{"formula": "MgHf2Ti", "sg": "Pmm2", "xc": "SevenNet-0 (machine-learned potential)", "remark": "without LO-TO splitting", "highest phonon wavenumber at q = 0 (without LO–TO splitting) [cm⁻¹]": 211}
{"formula": "Mo₄S₄SeTe₃", "sg": "Cm", "case": "-1.6% equibiaxial strain in (100)", "xc": "PBE+D3(BJ)", "strain energy per atom [meV atom⁻¹]": 7.489, "mean in-plane stress (negative in compression) [GPa]": -3.701}
{"formula": "wurtzite ZnO", "sg": "P63mc", "case": "on the lattice of MgO", "xc": "GW (G0W0@PBE)", "calculated lowest direct band-gap energy E_dir [eV]": 2.107, "experiment": "unstrained ZnO (wurtzite, P63mc): band gap = 3.2 eV"}
{"formula": "AuGaSe2", "sg": "P3m1", "xc": "revPBE", "electronic DOS in a window of about ±0.2 eV centered on the Fermi energy [states/eV per atom]": 0.353, "Fermi-surface average of vF [10⁵ m/s]": 2.579}
{"formula": "Ga₅PAs₄", "sg": "I4̄m2", "xc": "DFT-PBE", "calculated lowest direct band-gap energy E_dir [eV]": 0.405, "experiment": "GaP0.2As0.8 (alloy, F-43m): band gap = 1.67 eV (polycrystal, 1e+17 carriers per cm³, 300 K, direct, electroreflectance)"}
{"formula": "WMo3N4", "sg": "P63mc", "xc": "DFT (r2SCAN)", "electronic DOS in a window of about ±0.4 eV centered on the Fermi energy [states/eV per atom]": 0.381}
{"formula": "chromium(II) bromide", "sg": "P1̄", "xc": "DFT (LDA)", "average volume per atom [Å^3/atom]": 24.1}
{"formula": "MnCoAlSi", "sg": "F4̄3m", "case": "uniaxial strain ∥ [111]: +1.5%", "xc": "vdW-DF-C09", "average volume per atom [Å^3/atom]": 11.2}
{"formula": "Sn₃HfO₈", "sg": "P2/m", "xc": "DFT-PBE", "average volume per atom [Å^3/atom]": 12.6}
{"formula": "GeSi₅N₈", "sg": "R3̄m", "case": "-1.5% equibiaxial strain in (0001)", "xc": "DFT-PBEsol", "average volume per atom [Å^3/atom]": 8.4}
{"formula": "tungsten disulfide", "case": "sheet, in-plane uniaxial ε = +0.5%, ⊥ shortest lattice translation", "xc": "GFN1-xTB (tight binding)", "calculated band gap Eg [eV]": 2.12}
{"formula": "Co₃Al₂GeO₈", "sg": "Imm2", "case": "uniaxial strain ∥ [100]: -2.25%", "xc": "DFT-PBEsol", "magnetic moment [μ_B/atom]": 0.10}